PbVN2 (R-3m, rhombohedral) / GGA-PBEsol / unit-cell edge length a 2.991 Å / c-axis lattice parameter 19.41 Å / ρ_calc 9.481 g cm⁻³ / mean distance to the closest neighbouring atom 2.208 Å / shortest N nearest-neighbour distance 2.012 Å / d_max from N to its first coordination shell 2.012 Å
HfTi3O8 (C222, orthorhombic), (100) in-plane biaxial strain of +1.5% / GGA-PBEsol / unit-cell edge length a 5.319 Å / lattice constant b 10.00 Å / c-axis lattice parameter 5.500 Å / ρ_calc 5.109 g cm⁻³ / mean distance to the closest neighbouring atom 1.944 Å / shortest O nearest-neighbour distance 1.916 Å